Within TASK, an O vacancy with 2 N in place of 2 O beside it near the interface of amorphous HfO2 on amorphous In2O3 (2.0 Å into the amorphous HfO2 from interface 1) (remark: one site in one model; the defect moves or rebonds away from this site; a nearby site is lower; a lower state of another sort isn't counted; an unsure charge correction; the same calculation in HSE06 missed its lab check) is found to have a transition level above valence band of amorphous In2O3 (+6/+2) of 1.06 eV.